DFT results

According to LAK, Ca₂HfSnO₆ (C2/m, No. 12) (remark: doubtful: it includes the strain energy of another functional's geometry) has a ΔH_f of -3.16 eV per atom.
At the DFT (PBE) level, Ti2SiGe3 (C2) (+1% uniaxial strain along [001]) shows an electronic DOS in a window of about ±0.2 eV centered on the Fermi energy of 0.376 states/eV per atom, a ΔE vs. the undeformed cell of 1.033 meV atom⁻¹ and a uniaxial normal stress (compression negative) of 2.413 GPa.